DFT results

Compound, System, Theory, Remark, Result
"freestanding (111)-oriented HfO2 thin film 5 cation layers thick, cut from the ferroelectric orthorhombic Pca2_1 phase", "polar axis along c, under -1.5% biaxial strain, 1 OH⁻ adsorbed on the positive surface and 1 H⁺ on the negative surface per 44 Å² cell", r2SCAN on r2SCAN+rVV10 geometries, not checked against measurements; sensitive to the arrangement of H, vacuum level difference between the polar faces (positive minus negative) 0.31 eV
amorphous HfO2 and amorphous SiO2 between TiN(001) electrodes with 1.7 more O per nm², Ti atom (bonded to 5 N at 1.91 to 2.21 Å; 2.0 Å from the defect's centre; in the electrode's outer plane against the amorphous HfO2) at an O vacancy (2.1 Å into the amorphous HfO2 from the electrode's outer plane) in a stack, LAK ΔSCF on r2SCAN geometries, atoms' shifts narrowly missed their lab check; one small model of the interface; includes a wider rearrangement of the stack; atoms move off their sites, "titanium 2p3/2 photoelectron binding energy Eb below the Fermi level, calibrated to one experimental reference line 455.35 eV; EB(Ti 2p) − mean EB(Ti 2p, defect-free electrode interior) 0.35 eV"
amorphous InGaZnO4 (cooled at 3 K/ps), "O atom (bonded to 1 In, 1 Ga and 2 Zn; 2.60 Å from the defect) at an O vacancy (charge 0; the missing O was bonded to 1 In, 1 Ga and 2 Zn; nearest metals Ga at 1.5 Å, Zn at 1.5 Å, In at 2.2 Å, Zn at 2.5 Å and Zn at 3.6 Å)", r²SCAN, not checked against measurements; a learned potential made the glass; with the core hole its sign may differ, "O 1s binding energy shift in the initial-state approximation, relative to the O mean in the pristine film 0.50 eV; initial-state chemical shift of the O 1s XPS binding energy from the same atom's defect-free value 0.10 eV"
β-Si3N4(0001) with 6.0 OH/nm² and 6.0 NH/nm², "reaction O-H* + Ru(chd)(CO)3 → O-Ru(CO)3(chd·H)* (Ru(chd)(CO)3 = tricarbonyl(1,3-cyclohexadiene)ruthenium), supercell area of 1.50 nm²", HSE06-D3(BJ)//r2SCAN+rVV10, r2SCAN+rVV10 missed its lab check on barriers; a lower path may exist; the slab has a lower form, "ETS − EIS, with the adsorbed state as initial state (IS) 1.28 eV; saddle-point energy relative to the isolated reactants 0.60 eV"
"AlN (10-10) surface, NH2:Al = 1:1 and H:N = 1:1 in the top layer, NH2 on Al and H on N", "reaction N-H* + MgCp2 → N-Mg(C5H5)* + CpH (first ligand exchange), surface supercell of 0.93 nm²", HSE06-D3(BJ)//r2SCAN+rVV10, not checked against measurements, "E_ads of the unreacted molecule (negative = bound) -1.33 eV; reaction energy from separated reactants to separated products 0.03 eV; reaction energy at the most stable site found, from separated reactants to separated products -0.42 eV; reaction energy from separated reactants to adsorbed products, before desorption -0.45 eV; desorption energy of the gaseous product 0.48 eV"
neutral Pd atom interacting with a neutral Sn atom in vacuum, "lowest electronic state found, unrestricted calculation", scalar-relativistic PBE0, unlike r2SCAN's, twice the total spin projection (2S_z) at 0.45 Å 0.00; twice the total spin projection (2S_z) at 0.6 Å 2
dissociation of adsorbed CFO into adsorbed CO and F on W(110), -, optB88-vdW//rev-vdW-DF2, the same calculation in rev-vdW-DF2 missed its lab check, reaction barrier measured from the adsorbed reactant 0.25 eV
gallium(III) phosphide, point defect Ti_Ga, HSE06, this method missed its lab check on levels, zero-phonon transition energy for hole capture by the q = -1 defect 1.57 eV; reorganization energy for hole capture by the q = -1 defect 0.13 eV; mean phonon energy ħω for hole capture at q = -1 32 meV; Huang–Rhys factor (lower bound) for hole capture in the -1 charge state 4.2; classical activation barrier to radiationless hole capture at a centre of charge -1 3.86 eV; vertical emission energy for radiative hole capture by the -1 state 1.43 eV
gaseous Cr(CO)3, name: tricarbonylchromium, ωB97M-V//ωB97X-D3(BJ), a ground state's spin is unsure, "ΔE_relax (cation, neutral geometry → cation geometry) -0.71 eV; ΔE for anion relaxation from the neutral equilibrium structure -0.11 eV"
the reaction cyclo[C(CH3)(O)CHCHCHCH]* → (MeCp)* + O* on Rh(111), -, harmonic transition-state theory on r2SCAN+rVV10//rev-vdW-DF2, the same calculation in rev-vdW-DF2 missed its lab check on barriers; the slab's lower magnetic state isn't used, lg(k_fwd/s⁻¹) at 200 °C 8.3; lg(k_fwd/s⁻¹) at 300 °C 9.1; lg(k_fwd/s⁻¹) at 400 °C 9.7; base-10 logarithm of the per-site reverse rate constant in s⁻¹ at 300 °C and unit coverages -0.6
neutral Cs atom interacting with a neutral Re atom in vacuum, "ΔE = E_pair − ΣE_atom, lowest electronic state identified", scalar-relativistic Hartree-Fock, not checked against measurements, two-body interaction energy at 0.4 Å separation 8712.3 eV; two-body interaction energy at 0.45 Å separation 6042.9 eV; two-body interaction energy at 0.5 Å separation 4344.5 eV; two-body interaction energy at 0.6 Å separation 2414.8 eV; two-body interaction energy at 0.7 Å separation 1400.0 eV; two-body interaction energy at 0.8 Å separation 838.3 eV
cubic zirconium mononitride, "migration of the helium interstitial, path: the lowest for long-range travel", RPBE, not checked against measurements, "migration energy ΔEm 0.93 eV; pressure derivative of the migration barrier, dE_m/dP 2.8 Å³; dE_m/dε for in-plane biaxial strain, (001) plane (ε > 0 in tension, min. over orientations) -210 meV/%; dE_m/dε for in-plane biaxial strain, (001) plane (ε > 0 in tension, max. over orientations) 9 meV/%; lower limit over orientations of the slope of hopping barrier versus tensile strain, uniaxial loading along [100] -86 meV/%; highest change in migration barrier per unit tensile strain over all orientations, uniaxial stress along [100] 94 meV/%"